## 4H-silicon carbide, B at the C position ($\mathrm{B_{C}}$), 4H, C(k) site, q = -1, free-carrier scattering neglected, directionally averaged
HSE06 (partly with r²SCAN force constants) + T-matrix and Boltzmann transport results
remark: the same calculation in r2SCAN missed its lab check on dopants that give free carriers; the defect's scattering is probably a little low; the change in the bonds probably reaches beyond the atoms calculated
lattice heat conductivity for 1 × 10¹⁷ defects per cubic centimetre at 300 K: 472 W/m-K
lattice thermal conductivity (LTC) with 1 × 10^18 defects/cm^3 at T = 300 K: 471 W/m-K
300 K lattice thermal conductivity at a defect density of 1E19 cm-3: 467 W/m-K
κ$_{latt}$(300 K) at a defect concentration of 1×10²⁰ cm⁻³: 433 W/m-K
lattice part of the thermal conductivity at 300 K with 1 × 10²¹ defects per cm³: 306 W/m-K

## ZnInGaO4 in R3m, Li on Zn's site, ordered model, charge -1, no free-carrier scattering, averaged over directions
r²SCAN + T-matrix and Boltzmann transport results
remark: this method missed its lab check on dopants that give free carriers; the defect's scattering is probably a little low; the real, disordered material conducts heat much less well
lattice heat conductivity for 1 × 10¹⁷ defects per cubic centimetre at 300 K: 24.8 W/m-K
lattice thermal conductivity (LTC) with 1 × 10^18 defects/cm^3 at T = 300 K: 24.7 W/m-K
300 K lattice thermal conductivity at a defect density of 1E19 cm-3: 24.4 W/m-K
κ$_{latt}$(300 K) at a defect concentration of 1×10²⁰ cm⁻³: 22.3 W/m-K
lattice part of the thermal conductivity at 300 K with 1 × 10²¹ defects per cm³: 15.7 W/m-K